compound  space group  functional  E<sub>mix</sub> (ref. NiAl and PtAl, both Pm-3m) [meV atom⁻¹]
NiPt<sub>3</sub>Al<sub>4</sub>  Im-3m, cubic  EAM (force field)  12.50